formula & symmetry & case & functional & remark & calculated minimum direct energy gap [eV] \\
\hline
ordered TiPtS$_{1.5}$Se$_{2.5}$ & Pm, #6 & uniaxial strain ∥ [001]: +2.25% & HSE06+D3(BJ) & doubtful & 0.237 \\